Calculated properties

Task: estimate the PBE0-D3(BJ) result for gaseous [AlCl2(OtBu)]2.
Answer: coordination bond length Al-Cl, central atom to ligand 2.102 angstrom, coordination bond length Al-O, central atom to ligand 1.815 angstrom, IAO atomic charge at the Al center 1.11 e, q(Al) of the central atom from Bader analysis 2.49 e and M–M distance, where M is the central atom 2.737 angstrom

Task: estimate the ωB97X-D3(BJ) result for the vapor-phase conversion of Al(CH3)2Cl and BH3 into AlH(CH3)2 and BH2Cl by exchange of ligands.
Answer: length of the reacting Al–Cl bond in the first reactant 2.11 angstrom, Mayer bond order of the reacting Al-Cl bond in the first reactant 1.14, atomic charge of Al in the first reactant from Hirshfeld population analysis 0.58 e, B–H interatomic distance for the bond undergoing reaction in the second reactant 1.20 angstrom, MBO(B–H) for the reacting bond in the second reactant 0.98 and Hirshfeld charge of the boron atom in the second reactant 0.18 e

Q: What does ωB97X-D3(BJ) give for the initial complex of WOCl4 with AlH3 on the gas-phase ligand-exchange pathway to WH(O)Cl3 + AlH2Cl (spin-zero state)?
A: The Al-Cl bond distance (bond that forms during the reaction) is 3.48 angstrom and the Al-Cl MBO (bond formed on reaction) is 0.00.

Task: estimate the ωB97X-D3(BJ) result for the first-order saddle point on the gas-phase ligand-exchange pathway from SiHCl3 + Al(CH3)3 to SiHCl2CH3 + Al(CH3)2Cl (on the singlet potential energy surface).
Answer: length of the forming Al–Cl bond 2.25 angstrom and Mayer bond order (MBO) of the Al–Cl bond being formed 0.67

Q: What does ωB97X-D3(BJ) give for the transition state of the gas-phase ligand exchange MoO2Cl2 + AlH(CH3)2 → MoH(O)2Cl + Al(CH3)2Cl (singlet path)?
A: The length of the forming Al–Cl bond is 3.75 angstrom and the Mayer bond order (MBO) of the Al–Cl bond being formed is 0.00.

Q: What does ωB97X-D3(BJ) give for gaseous AlCl(OH2)⁺ (doublet, cation of: aquachloroaluminium)?
A: The r(Al-Cl) is 2.049 angstrom, the r(Al-O) is 1.900 angstrom and the θ(Cl–Al–O) is 103 degrees.

Q: What does ωB97X-D3(BJ) give for gaseous AlCl(OH)⁺ (singlet, cation of: chloro(hydroxo)aluminium)?
A: The r(Al-Cl) is 1.994 angstrom, the r(Al-O) is 1.590 angstrom and the θ(Cl–Al–O) is 179 degrees.

Task: estimate the ωB97X-D3(BJ) result for the activated complex of the bimolecular gas-phase abstraction in which AlCl3 and SiCl3 react to form AlCl2 and SiCl4 (doublet PES).
Answer: interatomic distance R(Al-Cl) of the cleaving bond 2.52 angstrom, MBO of the breaking Al–Cl bond 0.38, length of the forming Si–Cl bond 2.09 angstrom and Mayer bond order (MBO) of the Si–Cl bond being formed 1.00

Task: estimate the ωB97X-D3(BJ) result for the formation of Al(SiCl3)Cl2 from AlCl3 and SiCl2 via gas-phase insertion.
Answer: length of the reacting Al–Cl bond in the first reactant 2.07 angstrom, Mayer bond order of the reacting Al-Cl bond in the first reactant 1.27 and atomic charge of Al in the first reactant from Hirshfeld population analysis 0.54 e

Q: What does ωB97X-D3(BJ) give for the first-order saddle point on the gas-phase ligand-exchange pathway from SiCl4 + AlI3 to SiCl3I + AlClI2 (on the singlet potential energy surface)?
A: The length of the forming Al–Cl bond is 2.26 angstrom and the Mayer bond order (MBO) of the Al–Cl bond being formed is 0.70.

Task: estimate the ωB97X-D3(BJ) result for gaseous AlCl(OtBu)⁺ (singlet, rearranged, cation of: (tert-butoxo)chloroaluminium).
Answer: r(Al-Cl) 2.012 angstrom and r(Al-O) 1.661 angstrom

Task: estimate the ωB97X-D3(BJ) result for an intermediate in the gas-phase ligand-exchange reaction WO2Cl2 + AlI3 → WO2ClI + AlClI2 (singlet, both breaking and forming bonds present).
Answer: Al-Cl bond distance (bond that forms during the reaction) 2.21 angstrom and Al-Cl MBO (bond formed on reaction) 0.81

Q: What does ωB97X-D3(BJ) give for the formation of Al(SiH2Cl)(CH3)2 from Al(CH3)2Cl and SiH2 via gas-phase insertion?
A: The length of the reacting Al–Cl bond in the first reactant is 2.11 angstrom, the Mayer bond order of the reacting Al-Cl bond in the first reactant is 1.14 and the atomic charge of Al in the first reactant from Hirshfeld population analysis is 0.58 e.

Q: What does ωB97X-D3(BJ) give for gaseous AlCl2(OiPr) (name: dichloro(isopropoxo)aluminium)?
A: The Al–Cl interatomic distance (central atom to ligand) is 2.082 angstrom, the r(Al-O) is 1.666 angstrom, the ∠Cl–Al–Cl is 118 degrees, the Cl-Al-O bond angle (min.) is 119 degrees and the largest angle subtended at Al by Cl and O is 123 degrees.

Task: estimate the PBE0-D3(BJ) result for gaseous AlCl2(NHMe).
Answer: coordination bond length Al-Cl, central atom to ligand 2.082 angstrom, coordination bond length Al-N, central atom to ligand 1.747 angstrom, IAO atomic charge at the Al center 1.10 e and q(Al) of the central atom from Bader analysis 2.41 e

Task: estimate the ωB97X-D3(BJ) result for the vapor-phase conversion of Al(CH3)2Cl and SiCl4 into Al(CH3)Cl2 and SiCl3CH3 by exchange of ligands.
Answer: interatomic distance R(Al-Cl) of the newly created bond in the first product 2.09 angstrom, Mayer bond order of the new Al-Cl bond in the first product 1.21, partial atomic charge (Hirshfeld) on Al in product 1 0.56 e, Si–C internuclear separation for the new bond in the second-listed product 1.84 angstrom, Mayer's bond order for the new silicon-carbon bond in the second-listed product 1.18 and q_Hirshfeld(Si) in product 2 0.36 e

Q: What does ωB97X-D3(BJ) give for gaseous AlCl3(NCMe) (name: (acetonitrile)trichloroaluminium)?
A: The Al–Cl interatomic distance (central atom to ligand) is 2.105 angstrom, the r(Al-N) is 1.982 angstrom, the ∠Cl–Al–Cl is 116 degrees and the θ(Cl–Al–N) is 101 degrees.

Task: estimate the ωB97X-D3(BJ) result for the complex of WCl5I with AlClI2 formed when WCl6 and AlI3 exchange ligands in the gas phase (spin-zero state).
Answer: Al-Cl bond distance (bond that forms during the reaction) 2.11 angstrom and Al-Cl MBO (bond formed on reaction) 1.12

Q: What does ωB97X-D3(BJ) give for gaseous AlCl(NH3) (name: amminechloroaluminium)?
A: The r(Al-Cl) is 2.209 angstrom, the r(Al-N) is 2.244 angstrom and the θ(Cl–Al–N) is 84 degrees.

Task: estimate the ωB97X-D3(BJ) result for the initial complex of GeCl4 with Al(C2H5)3 on the gas-phase ligand-exchange pathway to GeCl3CH2CH3 + Al(C2H5)2Cl (spin-zero state).
Answer: Al-Cl bond distance (bond that forms during the reaction) 2.71 angstrom and Al-Cl MBO (bond formed on reaction) 0.21

Task: estimate the ωB97X-D3(BJ) result for the transition state of the gas-phase ligand exchange SiCl4 + AlH(CH3)2 → SiHCl3 + Al(CH3)2Cl (singlet path, step 1 of 2).
Answer: Al-Cl bond distance (bond that forms during the reaction) 2.49 angstrom and Al-Cl MBO (bond formed on reaction) 0.34

Task: estimate the ωB97X-D3(BJ) result for the complex of GeHCl3 with Al(CH3)2Cl formed when GeCl4 and AlH(CH3)2 exchange ligands in the gas phase (spin-zero state).
Answer: Al-Cl bond distance (bond that forms during the reaction) 2.15 angstrom and Al-Cl MBO (bond formed on reaction) 0.98

Q: What does ωB97X-D3(BJ) give for an intermediate in the gas-phase ligand-exchange reaction AlCl3 + AlH3 → AlHCl2 + AlH2Cl (singlet, both breaking and forming bonds present)?
A: The Al-Cl bond distance (bond that forms during the reaction) is 2.31 angstrom and the Al-Cl MBO (bond formed on reaction) is 0.61.

Q: What does ωB97X-D3(BJ) give for the product complex of the gas-phase ligand exchange Al(CH3)2Cl + Al(C2H5)3 → Al(C2H5)(CH3)2 + Al(C2H5)2Cl (singlet)?
A: The Al-Cl bond distance (bond that forms during the reaction) is 2.30 angstrom and the Al-Cl MBO (bond formed on reaction) is 0.61.

Q: What does ωB97X-D3(BJ) give for the vapor-phase conversion of CrO2Cl2 and AlH3 into CrH(O)2Cl and AlH2Cl by exchange of ligands?
A: The Al–Cl internuclear separation for the new bond in the second-listed product is 2.10 angstrom, the Mayer's bond order for the new aluminum-chlorine bond in the second-listed product is 1.18 and the q_Hirshfeld(Al) in product 2 is 0.52 e.

Task: estimate the ωB97X-D3(BJ) result for gaseous AlCl3(py) (name: trichloro(pyridine)aluminium).
Answer: Al–Cl interatomic distance (central atom to ligand) 2.114 angstrom, r(Al-N) 1.980 angstrom, minimum Cl-Al-Cl angle 114 degrees, largest Cl–Al–Cl bond angle 116 degrees, Cl-Al-N bond angle (min.) 102 degrees and largest angle subtended at Al by Cl and N 104 degrees

Q: What does ωB97X-D3(BJ) give for an intermediate in the gas-phase ligand-exchange reaction ScCl3 + Al(C2H5)3 → Sc(C2H5)Cl2 + Al(C2H5)2Cl (singlet, both breaking and forming bonds present)?
A: The Al-Cl bond distance (bond that forms during the reaction) is 2.32 angstrom and the Al-Cl MBO (bond formed on reaction) is 0.53.

Q: What does PBE0-D3(BJ) give for gaseous AlCl2(OSiMe3)?
A: The coordination bond length Al-Cl, central atom to ligand is 2.073 angstrom, the coordination bond length Al-O, central atom to ligand is 1.658 angstrom, the IAO atomic charge at the Al center is 1.20 e and the q(Al) of the central atom from Bader analysis is 2.45 e.

Q: What does ωB97X-D3(BJ) give for an intermediate in the gas-phase ligand-exchange reaction TiCl4 + AlH(CH3)2 → TiHCl3 + Al(CH3)2Cl (singlet, both breaking and forming bonds present)?
A: The Al-Cl bond distance (bond that forms during the reaction) is 2.29 angstrom and the Al-Cl MBO (bond formed on reaction) is 0.57.

Task: estimate the ωB97X-D3(BJ) result for the reactant complex of the gas-phase ligand exchange SnCl2 + AlH3 → SnHCl + AlH2Cl (singlet).
Answer: Al-Cl bond distance (bond that forms during the reaction) 4.36 angstrom and Al-Cl MBO (bond formed on reaction) 0.04

Q: What does ωB97X-D3(BJ) give for the complex of MoHCl3 with AlH2Cl formed when MoCl4 and AlH3 exchange ligands in the gas phase (S = 1)?
A: The Al-Cl bond distance (bond that forms during the reaction) is 2.10 angstrom and the Al-Cl MBO (bond formed on reaction) is 1.18.

Task: estimate the ωB97X-D3(BJ) result for gaseous AlCl(OH2)⁻ (doublet, in loosely held pieces, anion of: aquachloroaluminium).
Answer: r(Al-Cl) 2.301 angstrom and r(Al-O) 3.651 angstrom